Calculated properties

model 4 of the polar SiO2/4H-SiC interfaces, regular C-C bond (charge +2; 1.2 Å into the 4H-SiC from the interface at the Si face (0001) of 4H-SiC; nearest its centre are C at 0.8 Å, C at 0.8 Å and C at 2.0 Å) in a stack by PBEsol on HSE06 geometries (remark: atoms' shifts narrowly missed their lab check; one small model of the interface; a bond of the stack has broken) → initial-state C 1s binding-energy shift caused by the defect (one atom 2.8 Å from the defect's centre) 0.86 eV, initial-state Si 2p binding-energy shift caused by the defect (one atom 3.0 Å from the defect's centre) 1.08 eV, initial-state Si 2p binding-energy shift caused by the defect (one atom 3.1 Å from the defect's centre, the 3rd highest in value of 3 sorts there) 0.88 eV, initial-state Si 2p binding-energy shift caused by the defect (one atom 3.1 Å from the defect's centre, the 2nd highest in value of 3 sorts there) 0.98 eV, initial-state Si 2p binding-energy shift caused by the defect (one atom 3.1 Å from the defect's centre, the highest in value of 3 sorts there) 1.08 eV, initial-state O 1s binding-energy shift caused by the defect (one atom 3.2 Å from the defect's centre) 3.14 eV